Calculated properties

The reaction O-[C3H9Si]* + HfI4 → O-HfI3* + [C3H9Si]I at a full inhibitor layer of (dimethylamino)trimethylsilane (bound by SiMe3(NMe2) + H* → SiC3H9* + C2H7N; 2.5 per nm²) on a-HfO<sub>2</sub> with an OH site density of 6.7 sites/nm² (lateral cell area 1.19 nm², under 10 Pa of gas) was studied in transition-state theory on ωB97M-V//r2SCAN+rVV10 (remark: not checked against measurements; from a constrained structure, not a true saddle; one patch of a glass that a learned potential made; with estimated vibrations), where its Arrhenius activation energy of the surface reaction starting from the adsorbed state at 250 °C equals 0.95 eV, its log k (base 10, k in s⁻¹) for the surface reaction from the adsorbed state at 250 °C equals 4.0 and its log10 γ (γ = reaction probability per collision) at 250 °C equals -0.8. Within transition-state theory on r2SCAN+rVV10, the reaction HfCl4 → HfCl3* + Cl* on O-precovered Ru(0001) (θ = 0.25 ML, hcp hollows, 2×2 structure) (lateral cell area 1.01 nm², under 10 Pa of gas) (remark: this method missed its lab check on sticking probabilities) is found to have an Arrhenius activation energy of the surface reaction starting from the adsorbed state at 250 °C of 0.51 eV, a log₁₀ of the Arrhenius prefactor for the surface reaction starting from the adsorbed state, in s⁻¹, at 250 °C of 12.8, a log k (base 10, k in s⁻¹) for the surface reaction from the adsorbed state at 250 °C of 7.9, a log10 of the back-reaction rate constant in s⁻¹ at 250 °C of 8.7 and a log10 of the forward turnover frequency in s⁻¹ at 250 °C, neglecting the reverse reaction of 4.1. The reaction [C4H9O3P]H* + Mo(NtBu)2(NMe2)2 → [C4H9O3P]Mo(NtBu)2(NMe2)* + HNMe2 (Mo(NtBu)2(NMe2)2 = bis(tert-butylimido)bis(dimethylamido)molybdenum) at a full inhibitor layer of butylphosphonic acid (bound by BuPO3H2 → PC4H10O3* + ½ H2; 5.9 per nm²), less one molecule per cell, on clean Mo(110) (lateral cell area 1.54 nm², under 10 Pa of gas) was studied in transition-state theory on optB88-vdW//r2SCAN+rVV10 (remark: not checked against measurements; from a constrained structure, not a true saddle; the reference layer relaxed to a lower form; with estimated vibrations), where its Arrhenius activation energy of the surface reaction starting from the adsorbed state at 250 °C equals 4.48 eV, its log k (base 10, k in s⁻¹) for the surface reaction from the adsorbed state at 250 °C equals -33.7 and its log10 γ (γ = reaction probability per collision) at 250 °C equals -45.6. Within transition-state theory on r2SCAN+rVV10, the reaction [C4H6O2]H* + RuO4 → [C4H6O2]ORuO2(OH)* at a full inhibitor layer of butanoic acid (bound by nPrCOOH + OH* → C4H7O2* + H2O; 3.4 per nm²) on a-SiO<sub>2</sub> with an OH site density of 4.1 sites/nm² (lateral cell area 1.45 nm², under 10 Pa of gas) (remark: not checked against measurements; one patch of a glass that a learned potential made; the slab has a lower form; with estimated vibrations) is found to have an Arrhenius activation energy of the surface reaction starting from the adsorbed state at 250 °C of 0.99 eV, a log₁₀ of the Arrhenius prefactor for the surface reaction starting from the adsorbed state, in s⁻¹, at 250 °C of 12.3, a log k (base 10, k in s⁻¹) for the surface reaction from the adsorbed state at 250 °C of 2.9, a log10 of the back-reaction rate constant in s⁻¹ at 250 °C of -4.8 and a log10 γ (γ = reaction probability per collision) at 250 °C of -8.2. Within transition-state theory on ωB97M-V//r2SCAN+rVV10, the reaction Si-H* + Si(nPr)(OMe)3 → Si-OMe* + SiH(nPr)(OMe)2 (Si(nPr)(OMe)3 = trimethoxy(propyl)silane) on Si(100)-(2×1):H with one H per dimer atom (lateral cell area 1.18 nm², under 10 Pa of gas) (remark: r2SCAN+rVV10 missed its lab check on sticking probabilities) is found to have an Arrhenius activation energy of the surface reaction starting from the adsorbed state at 250 °C of 1.36 eV, a log k (base 10, k in s⁻¹) for the surface reaction from the adsorbed state at 250 °C of -3.5, a log10 of the back-reaction rate constant in s⁻¹ at 250 °C of 0.8 and a log10 γ (γ = reaction probability per collision) at 250 °C of -16.6. Within transition-state theory on optB88-vdW//r2SCAN+rVV10, the reaction [C6H13S]* + MoO2Cl2 → Cl* + [C6H13S]MoO2Cl at a full inhibitor layer of hexanethiol (bound by HexSH + OH* → C6H13S* + H2O; 4.5 per nm²) on a-Al<sub>2</sub>O<sub>3</sub> with an OH site density of 7.2 sites/nm² (lateral cell area 1.11 nm², under 10 Pa of gas) (remark: not checked against measurements; from a constrained structure, not a true saddle; one patch of a glass that a learned potential made; the slab has a lower form; with estimated vibrations) is found to have an Arrhenius activation energy of the surface reaction starting from the adsorbed state at 400 °C of 0.35 eV, a log k (base 10, k in s⁻¹) for the surface reaction from the adsorbed state at 400 °C of 10.6, a log10 of the back-reaction rate constant in s⁻¹ at 400 °C of 11.3 and a log10 γ (γ = reaction probability per collision) at 400 °C of -4.0. The reaction SiH2(NEt2)2 → SiH(NEt2)2* + H* (SiH2(NEt2)2 = bis(diethylamino)silane) at a full inhibitor layer of (dimethylamino)trimethylsilane (bound by SiMe3(NMe2) → SiC5H14N* + ½ H2; 2.0 per nm²), less one molecule per cell, on clean W(110) (lateral cell area 1.48 nm², under 10 Pa of gas) was studied in transition-state theory on r2SCAN+rVV10 (remark: not checked against measurements; with estimated vibrations), where its Arrhenius activation energy of the surface reaction starting from the adsorbed state at 250 °C equals 0.05 eV, its log₁₀ of the Arrhenius prefactor for the surface reaction starting from the adsorbed state, in s⁻¹, at 250 °C equals 13.1, its log k (base 10, k in s⁻¹) for the surface reaction from the adsorbed state at 250 °C equals 12.6, its log10 of the back-reaction rate constant in s⁻¹ at 250 °C equals 10.9 and its log10 γ (γ = reaction probability per collision) at 250 °C equals 0.0. Within transition-state theory on rev-vdW-DF2//r2SCAN+rVV10, the reaction Ru(EtCp)2 → C14H17Ru* + H* (by C-H scission; Ru(EtCp)2 = bis(ethylcyclopentadienyl)ruthenium) at a full inhibitor layer of 2,2,6,6-tetramethyl-3,5-heptanedione (enol) (bound by Hthd → C11H19O2* + ½ H2; 1.3 per nm²), less one molecule per cell, on bare Cu(111) (1.48 nm² cell, gas at 10 Pa) (remark: not checked against measurements; an unconfirmed saddle; the inhibitors move aside, over an unknown barrier; with estimated vibrations) is found to have an Arrhenius activation energy of the surface reaction starting from the adsorbed state at 250 °C of 1.47 eV, a log k (base 10, k in s⁻¹) for the surface reaction from the adsorbed state at 250 °C of -0.3 and a log10 γ (γ = reaction probability per collision) at 250 °C of -10.0. The reaction O-H* + Ru(EtCp)2 → O-Ru(EtCp)* + EtCpH (Ru(EtCp)2 = bis(ethylcyclopentadienyl)ruthenium) at a full inhibitor layer of bis(dimethylamino)dimethylsilane (bound by SiMe2(NMe2)2 + H* → SiC4H12N* + C2H7N; 2.3 per nm²), less one molecule per cell, on hydroxylated monoclinic ZrO2(-111), with 4.5 bridging OH per nm² (1.33 nm² cell, gas at 10 Pa) was studied in transition-state theory on ωB97M-V//r2SCAN+rVV10 (remark: not checked against measurements; with estimated vibrations), where its Arrhenius activation energy of the surface reaction starting from the adsorbed state at 250 °C equals 3.03 eV, its log k (base 10, k in s⁻¹) for the surface reaction from the adsorbed state at 250 °C equals -16.7, its log10 of the back-reaction rate constant in s⁻¹ at 250 °C equals 5.1 and its log10 γ (γ = reaction probability per collision) at 250 °C equals -23.1. Within transition-state theory on optB88-vdW//r2SCAN+rVV10, the reaction [C4H7O2]* + Hf(NMe2)4 → NMe2* + [C4H7O2]Hf(NMe2)3 (Hf(NMe2)4 = tetrakis(dimethylamido)hafnium) at a full inhibitor layer of butanoic acid (bound by nPrCOOH + NH2* → C4H7O2* + NH3; 4.3 per nm²) on non-crystalline Si<sub>3</sub>N<sub>4</sub> with 4.3 surface NH<sub>2</sub> and 4.3 surface NH per square nanometer (lateral cell area 1.16 nm², under 10 Pa of gas) (remark: not checked against measurements; from a constrained structure, not a true saddle; its edge-sharing tetrahedra may be unusually reactive; one patch of a glass that a learned potential made; the slab has a lower form; with estimated vibrations) is found to have an Arrhenius activation energy of the surface reaction starting from the adsorbed state at 250 °C of 4.92 eV, a log k (base 10, k in s⁻¹) for the surface reaction from the adsorbed state at 250 °C of -38.8 and a log10 γ (γ = reaction probability per collision) at 250 °C of -49.1. Within transition-state theory on r2SCAN+rVV10, the reaction O-H* + Ru(dmpd)2 → O-Ru(dmpd)* + Hdmpd (Ru(dmpd)2 = bis(2,4-dimethylpentadienyl)ruthenium) on Cu native-oxide surrogate, Cu<sub>2</sub>O(100) with 5.6 bridging OH per square nanometer (lateral cell area 1.43 nm², under 10 Pa of gas) (remark: this method missed its lab check on sticking probabilities; the saddle may be that of another motion) is found to have an Arrhenius activation energy of the surface reaction starting from the adsorbed state at 250 °C of 1.07 eV, a log₁₀ of the Arrhenius prefactor for the surface reaction starting from the adsorbed state, in s⁻¹, at 250 °C of 13.2, a log k (base 10, k in s⁻¹) for the surface reaction from the adsorbed state at 250 °C of 2.9, a log10 of the back-reaction rate constant in s⁻¹ at 250 °C of 7.3 and a log10 γ (γ = reaction probability per collision) at 250 °C of -6.2. Within transition-state theory on r2SCAN+rVV10, the reaction aniline → NHPh* + H* (by N-H scission) on bare Pt(111) (1.07 nm² cell, gas at 10 Pa) (remark: this method missed its lab check on sticking probabilities; its electronic state is in doubt) is found to have an Arrhenius activation energy of the surface reaction starting from the adsorbed state at 250 °C of 0.88 eV, a log₁₀ of the Arrhenius prefactor for the surface reaction starting from the adsorbed state, in s⁻¹, at 250 °C of 12.5, a log k (base 10, k in s⁻¹) for the surface reaction from the adsorbed state at 250 °C of 4.0, a log10 of the back-reaction rate constant in s⁻¹ at 250 °C of 8.7 and a log10 γ (γ = reaction probability per collision) at 250 °C of 0.0.